{"compound": "layered MnLi₂O₃", "method": "DFT-LDA", "shortest O–X distance (X in the first shell) [Å]": 1.873, "longest O–neighbour distance in the first coordination sphere [Å]": 2.106}
{"compound": "ordered Hf₀.₅Ti₀.₅VO₄", "space_group": "#6", "method": "DFT (PBEsol)", "shortest O–X distance (X in the first shell) [Å]": 1.713, "longest O–neighbour distance in the first coordination sphere [Å]": 2.076}
{"compound": "thortveitite-type Y₂Si₂O₇", "method": "r2SCAN meta-GGA", "shortest O–X distance (X in the first shell) [Å]": 1.623, "longest O–neighbour distance in the first coordination sphere [Å]": 1.635}
{"compound": "monoclinic Sc₂O₃", "method": "DFT (PBEsol)", "shortest O–X distance (X in the first shell) [Å]": 2.032, "longest O–neighbour distance in the first coordination sphere [Å]": 2.505}
{"compound": "monoclinic ZrO2", "space_group": "P21/c", "method": "DFT (PBEsol)", "shortest O–X distance (X in the first shell) [Å]": 2.052, "longest O–neighbour distance in the first coordination sphere [Å]": 2.251}
{"compound": "Zn2SO4", "space_group": "P2/c", "method": "PBE+D3(BJ)", "shortest O–X distance (X in the first shell) [Å]": 1.476, "longest O–neighbour distance in the first coordination sphere [Å]": 1.509}
{"compound": "TaNbO5", "space_group": "Pm", "method": "DFT (PBEsol)", "shortest O–X distance (X in the first shell) [Å]": 1.868, "longest O–neighbour distance in the first coordination sphere [Å]": 2.160}
{"compound": "TiZr₂GeO₈", "space_group": "#8", "method": "r2SCAN meta-GGA", "shortest O–X distance (X in the first shell) [Å]": 1.770, "longest O–neighbour distance in the first coordination sphere [Å]": 2.198}
{"compound": "ordered W₀.₅Mo₀.₅O₃", "space_group": "#99", "method": "DFT (PBE)", "remark": "doubtful", "shortest O–X distance (X in the first shell) [Å]": 1.714}
{"compound": "ZrOHCl", "space_group": "#25", "system": "(001) in-plane biaxial strain of +1.6%", "method": "DFT (PBE)", "remark": "doubtful", "shortest O–X distance (X in the first shell) [Å]": 0.989, "longest O–neighbour distance in the first coordination sphere [Å]": 0.989}
{"compound": "high-temperature clinoenstatite (MgSiO₃)", "method": "DFT (PBE)", "shortest O–X distance (X in the first shell) [Å]": 1.604, "longest O–neighbour distance in the first coordination sphere [Å]": 1.694}
{"compound": "GaInO₃", "space_group": "#8", "method": "DFT (PBEsol)", "shortest O–X distance (X in the first shell) [Å]": 1.872, "longest O–neighbour distance in the first coordination sphere [Å]": 2.187}
{"compound": "Ta₃LaO₉", "space_group": "#12", "method": "DFT (PBEsol)", "shortest O–X distance (X in the first shell) [Å]": 1.895, "longest O–neighbour distance in the first coordination sphere [Å]": 2.101}
{"compound": "ZrLa₂BaO₆", "space_group": "#14", "method": "DFT (PBEsol)", "shortest O–X distance (X in the first shell) [Å]": 2.080, "longest O–neighbour distance in the first coordination sphere [Å]": 2.545}
{"compound": "Co₃LiNa₂O₆", "space_group": "#12", "method": "DFT (PBE)", "shortest O–X distance (X in the first shell) [Å]": 1.932, "longest O–neighbour distance in the first coordination sphere [Å]": 1.978}
{"compound": "ordered Ge₀.₇₅Si₀.₂₅O₂", "space_group": "#10", "method": "DFT (PBEsol)", "shortest O–X distance (X in the first shell) [Å]": 1.802, "longest O–neighbour distance in the first coordination sphere [Å]": 1.927}
{"compound": "BiScO₃", "space_group": "#9", "method": "DFT (PBEsol)", "shortest O–X distance (X in the first shell) [Å]": 2.069, "longest O–neighbour distance in the first coordination sphere [Å]": 2.452}
{"compound": "Al₄SrO₇", "space_group": "#15", "method": "DFT (PBEsol)", "shortest O–X distance (X in the first shell) [Å]": 1.730, "longest O–neighbour distance in the first coordination sphere [Å]": 1.818}
{"compound": "Ta₂ScLuO₈", "space_group": "#5", "method": "DFT (PBE)", "shortest O–X distance (X in the first shell) [Å]": 1.879, "longest O–neighbour distance in the first coordination sphere [Å]": 1.966}
{"compound": "TiSi₂O₆", "space_group": "#5", "method": "DFT (PBE)", "shortest O–X distance (X in the first shell) [Å]": 1.632, "longest O–neighbour distance in the first coordination sphere [Å]": 1.818}
{"compound": "SnPb₃O₄", "space_group": "#6", "method": "rev-vdW-DF2", "shortest O–X distance (X in the first shell) [Å]": 2.107, "longest O–neighbour distance in the first coordination sphere [Å]": 2.479}
{"compound": "ordered Ge₀.₅Si₀.₅O₂", "space_group": "#5", "method": "DFT (PBE)", "shortest O–X distance (X in the first shell) [Å]": 1.624, "longest O–neighbour distance in the first coordination sphere [Å]": 1.769}
{"compound": "KCrO2", "space_group": "C2/m", "method": "DFT (PBEsol)", "shortest O–X distance (X in the first shell) [Å]": 2.021, "longest O–neighbour distance in the first coordination sphere [Å]": 2.021}
{"compound": "WSnAl₂O₈", "space_group": "#8", "method": "DFT (PBE)", "shortest O–X distance (X in the first shell) [Å]": 1.720, "longest O–neighbour distance in the first coordination sphere [Å]": 2.148}
{"compound": "SnTi₂O₆", "space_group": "#5", "method": "r2SCAN meta-GGA", "shortest O–X distance (X in the first shell) [Å]": 1.807, "longest O–neighbour distance in the first coordination sphere [Å]": 1.944}
{"compound": "In₂Cu₃ScO₆", "space_group": "#12", "method": "DFT (PBEsol)", "shortest O–X distance (X in the first shell) [Å]": 1.818, "longest O–neighbour distance in the first coordination sphere [Å]": 1.827}
{"compound": "ordered Zr₀.₂₅Ti₀.₇₅O₂", "space_group": "#8", "method": "DFT (PBEsol)", "shortest O–X distance (X in the first shell) [Å]": 1.892, "longest O–neighbour distance in the first coordination sphere [Å]": 2.167}
{"compound": "ordered Ba₀.₅Sr₀.₅Zr₀.₅Ti₀.₅O₃", "space_group": "#25", "system": "biaxially strained by +4.5% in the (001) plane, cell otherwise fixed", "method": "r2SCAN meta-GGA", "remark": "doubtful", "shortest O–X distance (X in the first shell) [Å]": 1.785}
{"compound": "FeLiP₂O₇", "space_group": "#4", "method": "DFT (PBEsol)", "shortest O–X distance (X in the first shell) [Å]": 1.517, "longest O–neighbour distance in the first coordination sphere [Å]": 1.617}
{"compound": "SiO₂", "space_group": "#9", "method": "DFT (PBEsol)", "shortest O–X distance (X in the first shell) [Å]": 1.612, "longest O–neighbour distance in the first coordination sphere [Å]": 1.621}
{"compound": "NaCo5O3F5", "space_group": "Cm", "method": "DFT (PBE)", "remark": "not the ground state", "shortest O–X distance (X in the first shell) [Å]": 1.843, "longest O–neighbour distance in the first coordination sphere [Å]": 2.054}
{"compound": "Li₂TeO₃", "space_group": "#9", "method": "DFT-LDA", "shortest O–X distance (X in the first shell) [Å]": 1.886, "longest O–neighbour distance in the first coordination sphere [Å]": 2.210}